tetragonal Cu3PdBa2Sb4 (#115), neutral Sb monovacancy (V(Sb)) (site 1 of 3), calculated in a cell of 30 atoms by r2SCAN → average outward displacement of the defect's nearest neighbors 0.153 Å, max. displacement of host atoms 0.167 Å
MgRhCu2 (P4/mmm), neutral Mg vacancy, 32-atom cell by r2SCAN → average outward displacement of the defect's nearest neighbors -0.064 Å, max. displacement of host atoms 0.073 Å
orthorhombic PtGeTe (#29), neutral Pt antisite on the Ge site (Pt(Ge)), calculated in a cell of 24 atoms by r2SCAN → average outward displacement of the defect's nearest neighbors 0.039 Å, max. displacement of host atoms 0.199 Å
monoclinic Ba7Sb4O (#12), neutral Sb monovacancy (V(Sb)) (7-fold site), calculated in a cell of 36 atoms by r2SCAN → average outward displacement of the defect's nearest neighbors 0.054 Å, max. displacement of host atoms 0.272 Å
ZrTi2VN4 (F222), neutral Ti vacancy (site 1 of 2), 32-atom cell by r2SCAN → average outward displacement of the defect's nearest neighbors 0.107 Å, max. displacement of host atoms 0.151 Å
tetragonal Ga3Fe4V (#139), neutral Ga monovacancy (v(Ga)) (site 2 of 2), calculated in a cell of 32 atoms by PBEsol → average outward displacement of the defect's nearest neighbors -0.129 Å, max. displacement of host atoms 0.224 Å
orthorhombic ordered Mg0.5Zn1.5SiO4 (#44), neutral O monovacancy (V(O)) (next to 1 Mg, 1 Si and 2 Zn), calculated in a cell of 28 atoms by r2SCAN → average outward displacement of the defect's nearest neighbors -0.131 Å, max. displacement of host atoms 0.269 Å
rhombohedral Ni7Ti6 (#166), neutral Ti monovacancy (V(Ti)) (15-fold site), calculated in a cell of 52 atoms by r2SCAN → average outward displacement of the defect's nearest neighbors -0.022 Å, max. displacement of host atoms 0.152 Å
MnGa6 (Cmcm), neutral Mn vacancy, 28-atom cell by PBEsol → average outward displacement of the defect's nearest neighbors -0.048 Å, max. displacement of host atoms 0.424 Å
orthorhombic CuPdRhTi (#47), neutral Pd antisite on the Ti site (Pd(Ti)), calculated in a cell of 32 atoms by r2SCAN → average outward displacement of the defect's nearest neighbors 0.026 Å, max. displacement of host atoms 0.085 Å
trigonal Ga6PSb5 (#156), neutral Sb monovacancy (V(Sb)) (site 1 of 5), calculated in a cell of 36 atoms by r2SCAN → average outward displacement of the defect's nearest neighbors -0.271 Å, max. displacement of host atoms 0.480 Å
Pt4Pd5In4 (P-1), neutral Pd-on-Pt antisite (site 1 of 2), 26-atom cell by r2SCAN → average outward displacement of the defect's nearest neighbors 0.001 Å, max. displacement of host atoms 0.022 Å
trigonal HfTiCrN3 (#156), neutral Hf monovacancy (V(Hf)), calculated in a cell of 24 atoms by r2SCAN (remark: not the ground state) → average outward displacement of the defect's nearest neighbors 0.074 Å, max. displacement of host atoms 0.123 Å
hexagonal Al3Ni2La (#191), neutral Ni monovacancy (V(Ni)), calculated in a cell of 54 atoms by r2SCAN → average outward displacement of the defect's nearest neighbors 0.040 Å, max. displacement of host atoms 0.070 Å
trigonal CoTi6Se2 (#157), neutral Co antisite on the Se site (Co(Se)), calculated in a cell of 27 atoms by r2SCAN → average outward displacement of the defect's nearest neighbors -0.069 Å, max. displacement of host atoms 0.114 Å
monoclinic SnZrHf2Se8 (#10), neutral Sn antisite on the Hf site (Sn(Hf)) (site 2 of 2), calculated in a cell of 24 atoms by rVV10 → average outward displacement of the defect's nearest neighbors 0.068 Å, max. displacement of host atoms 0.071 Å
monoclinic ordered Hg0.375Zn0.625Te (#8), neutral Hg monovacancy (V(Hg)) (site 2 of 2), calculated in a cell of 32 atoms by r2SCAN → average outward displacement of the defect's nearest neighbors -0.263 Å, max. displacement of host atoms 0.422 Å
triclinic AlGa6Sb7 (#1), neutral Ga monovacancy (V(Ga)) (site 3 of 6), calculated in a cell of 28 atoms by r2SCAN → average outward displacement of the defect's nearest neighbors -0.244 Å, max. displacement of host atoms 0.280 Å
tetragonal ordered SrPd2Ge1.5Si0.5 (#115), neutral Sr monovacancy (V(Sr)), calculated in a cell of 30 atoms by r2SCAN → average outward displacement of the defect's nearest neighbors -0.031 Å, max. displacement of host atoms 0.096 Å
triclinic HgCd5MgTe7 (#1), neutral Hg antisite on the Cd site (Hg(Cd)) (site 2 of 5), calculated in a cell of 28 atoms by HSE06 → average outward displacement of the defect's nearest neighbors 0.002 Å, max. displacement of host atoms 0.005 Å
monoclinic AlY4Se2 (#11), neutral Y monovacancy (V(Y)) (next to 2 Al and 2 Se), calculated in a cell of 28 atoms by r2SCAN → average outward displacement of the defect's nearest neighbors -0.160 Å, max. displacement of host atoms 0.234 Å
triclinic ordered Si0.5Ge0.5 (#2), neutral Si monovacancy (V(Si)) (next to 3 Ge and 1 Si), calculated in a cell of 32 atoms by PBEsol → average outward displacement of the defect's nearest neighbors -0.477 Å, max. displacement of host atoms 1.106 Å
cubic BiSnBa2O6 (#225), neutral Sn monovacancy (V(Sn)), calculated in a cell of 40 atoms by r2SCAN → average outward displacement of the defect's nearest neighbors 0.214 Å, max. displacement of host atoms 0.214 Å
tetragonal Y2O2Te (#139), neutral Te monovacancy (V(Te)), calculated in a cell of 25 atoms by r2SCAN → average outward displacement of the defect's nearest neighbors -0.038 Å, max. displacement of host atoms 0.259 Å